With HSE06+BSE, we obtain for TeO2 [P42/mbc] a reflectivity at 589 nm of 16.15 % and a RI at 589 nm of 2.344. In the lab, TeO2 (phase not stated) shows a refractive index of 2.35 (visible).
Calculations on SbTeSe$_{3}$ [P2$_{1}$/m] with r2SCAN yield a reflectivity at 589 nm of 37.71 %, a RI at 589 nm of 2.537, a k (589 nm) of 1.945, a RI at 193 nm of 1.263 and a k (193 nm) of 1.566.
With HSE06+D3, we obtain for BNH$_{5}$F [Cmc2$_{1}$] a reflectivity at 589 nm of 3.275 %, a RI at 589 nm of 1.442, a k (589 nm) of 0.000, a RI at 193 nm of 1.548 and a k (193 nm) of 0.000.
Calculations on SrCaSn$_{2}$O$_{6}$ [P4/mmm] with SCAN yield a reflectivity at 589 nm of 10.60 %, a RI at 589 nm of 1.966, a k (589 nm) of 0.000, a RI at 193 nm of 2.540 and a k (193 nm) of 0.446.
With LDA, we obtain for Sc2FeIn [P4/mmm] a reflectivity at 589 nm of 48.27 %, a RI at 589 nm of 3.510, a k (589 nm) of 2.607, a RI at 193 nm of 1.108 and a k (193 nm) of 1.692.
With r2SCAN, we obtain for NbIr [Pmma] a reflectivity at 589 nm of 55.81 %, a k (589 nm) of 3.371, a RI at 193 nm of 1.410 and a k (193 nm) of 2.856.
Calculations on 3R graphite (C) (uniaxial [0001] strain of -2%) with r2SCAN+rVV10 yield a reflectivity at 589 nm of 27.72 %, a RI at 589 nm of 2.549, a k (589 nm) of 1.230, a RI at 193 nm of 0.832 and a k (193 nm) of 0.651. Experiment gives unstrained C (diamond, Fd-3m) a refractive index of 2.417 (white light).
With PBEsol, we obtain for Al$_{4}$GaN$_{4}$As [I-4m2] (remark: doubtful) a reflectivity at 589 nm of 8.508 %, a RI at 589 nm of 1.791 and a k (589 nm) of 0.202.
Calculations on ZnGeSe [P3m1] with r2SCAN+rVV10 yield a reflectivity at 589 nm of 68.91 %, a RI at 589 nm of 2.970, a k (589 nm) of 4.738, a RI at 193 nm of 0.998 and a k (193 nm) of 1.743.
With TPSS, we obtain for Ga$_{3}$Al$_{3}$N$_{5}$P [Pmm2] a reflectivity at 589 nm of 19.17 %, a RI at 589 nm of 2.553, a k (589 nm) of 0.097, a RI at 193 nm of 2.496 and a k (193 nm) of 1.928.
Calculations on V$_{5}$Cr$_{3}$ [P4/mmm] with r2SCAN (remark: doubtful: two programs disagree under PBEsol) yield a reflectivity at 589 nm of 57.48 %, a RI at 589 nm of 3.975, a k (589 nm) of 3.555, a RI at 193 nm of 0.590 and a k (193 nm) of 2.425.
With r2SCAN, we obtain for Nb$_{6}$CoRh [Pm-3] a reflectivity at 589 nm of 67.78 %, a RI at 589 nm of 3.770, a k (589 nm) of 4.905, a RI at 193 nm of 1.477 and a k (193 nm) of 2.887.
With PBEsol, we obtain for Hf$_{3}$Au$_{5}$ [P4/mmm] a reflectivity at 589 nm of 47.31 %, a RI at 589 nm of 3.389, a k (589 nm) of 2.543, a RI at 193 nm of 1.689 and a k (193 nm) of 2.480.
With HSE06+BSE, we obtain for zinc-blende MgTe (uniaxial [111] strain of -3%) a reflectivity at 589 nm of 21.84 % and a RI at 589 nm of 2.755.
With PBEsol, we obtain for CdSb$_{2}$SeSCl$_{2}$ [Cm] a reflectivity at 589 nm of 30.01 %, a RI at 589 nm of 3.103, a k (589 nm) of 0.949, a RI at 193 nm of 1.034 and a k (193 nm) of 1.732.
With r2SCAN, we obtain for AlBPSb [Pm] (-1% biaxial strain parallel to (001)) a reflectivity at 589 nm of 33.44 %, a RI at 589 nm of 3.725, a k (589 nm) of 0.247, a RI at 193 nm of 1.486 and a k (193 nm) of 2.865.
With r2SCAN, we obtain for CaW$_{2}$O$_{6}$ [P-31m] a reflectivity at 589 nm of 7.056 %, a RI at 589 nm of 1.723, a k (589 nm) of 0.008, a RI at 193 nm of 1.689 and a k (193 nm) of 0.704.
With r2SCAN, we obtain for Sc2Ti3N4 [P-3m1] a reflectivity at 589 nm of 32.88 %, a RI at 589 nm of 2.141, a k (589 nm) of 1.701, a RI at 193 nm of 2.090 and a k (193 nm) of 1.653.
Calculations on Sc$_{2}$In$_{2}$Sb$_{3}$F$_{3}$ [C2] with r2SCAN yield a reflectivity at 589 nm of 43.34 %, a k (589 nm) of 2.057, a RI at 193 nm of 1.042 and a k (193 nm) of 1.621.
Calculations on W$_{3}$NbAl$_{2}$N$_{2}$ [P3m1] (same cell size and shape as Ti$_{3}$NbAl$_{2}$N$_{2}$) with r2SCAN yield a reflectivity at 589 nm of 55.13 %, a RI at 589 nm of 2.692, a k (589 nm) of 3.220, a RI at 193 nm of 2.369 and a k (193 nm) of 2.268.
With rMS-RPBEl, we obtain for Pb3HgTe4 [P4/mmm] (at 2 GPa) a reflectivity at 589 nm of 65.50 %, a RI at 193 nm of 1.467 and a k (193 nm) of 1.612.
Calculations on In4NAs3 [Pmm2] (on the lattice of In4NP3) with r2SCAN yield a reflectivity at 589 nm of 31.81 %, a RI at 589 nm of 3.444, a k (589 nm) of 0.674, a RI at 193 nm of 1.694 and a k (193 nm) of 2.422.
Calculations on TaP [I41md] (+3% biaxial strain in the (100) plane) with rMGGAC yield a reflectivity at 589 nm of 45.90 %, a RI at 589 nm of 3.731, a k (589 nm) of 2.282, a RI at 193 nm of 2.371 and a k (193 nm) of 2.347.
Calculations on V$_{5}$TaSiC$_{3}$ [P3m1] with PBEsol yield a reflectivity at 589 nm of 54.01 %, a RI at 589 nm of 3.209, a k (589 nm) of 3.193, a RI at 193 nm of 1.667 and a k (193 nm) of 2.559.
With WC, we obtain for Zr$_{2}$Ta$_{3}$Cr [R-3m] (uniaxial [1-100] strain of +2.4%) a reflectivity at 589 nm of 62.25 %, a RI at 589 nm of 3.901, a k (589 nm) of 4.162, a RI at 193 nm of 1.256 and a k (193 nm) of 2.647.
With PBEsol, we obtain for Lu$_{2}$Ru$_{2}$O$_{7}$ [Fd-3m] (remark: doubtful) a reflectivity at 589 nm of 11.31 %, a RI at 589 nm of 2.004, a k (589 nm) of 0.117, a RI at 193 nm of 2.372 and a k (193 nm) of 1.240.
With SG4, we obtain for SrRhNiBiSb [P4/nmm] a reflectivity at 589 nm of 40.12 %, a RI at 589 nm of 2.382, a k (589 nm) of 2.115, a RI at 193 nm of 1.454 and a k (193 nm) of 2.026.
With r2SCAN+D3(BJ), we obtain for TiAsSe$_{4}$ [P2/m] (same cell size and shape as TiAsS$_{4}$) a reflectivity at 589 nm of 39.67 %, a RI at 589 nm of 3.400, a k (589 nm) of 1.784, a RI at 193 nm of 0.930 and a k (193 nm) of 2.433.
With PBEsol, we obtain for HfNb$_{2}$TiO$_{8}$ [P2/m] (remark: doubtful) a reflectivity at 589 nm of 8.785 %, a RI at 589 nm of 1.842, a k (589 nm) of 0.034, a RI at 193 nm of 2.067 and a k (193 nm) of 0.830.
With rSCAN, we obtain for Sn$_{3}$Pb$_{5}$O$_{8}$ [I4mm] a reflectivity at 589 nm of 22.58 %, a RI at 589 nm of 2.809, a k (589 nm) of 0.060, a RI at 193 nm of 1.549 and a k (193 nm) of 1.304.
Calculations on GaSb$_{3}$S$_{3}$Te$_{3}$ [Pm] with MS-B86bl yield a reflectivity at 589 nm of 55.43 %, a RI at 589 nm of 4.538, a k (589 nm) of 3.172, a RI at 193 nm of 1.223 and a k (193 nm) of 1.741.
With r2SCAN, we obtain for W$_{2}$CoNiAl$_{4}$ [P4/mmm] a reflectivity at 589 nm of 64.01 %, a RI at 589 nm of 3.439, a k (589 nm) of 4.304, a RI at 193 nm of 1.919 and a k (193 nm) of 2.032.